Simulation summary

A 2D form of 1T-hafnium disulfide (space group P-3m1) (thickness of 4 layers) was studied in optB86b-vdW, where its VBM depth below vacuum equals 6.45 eV.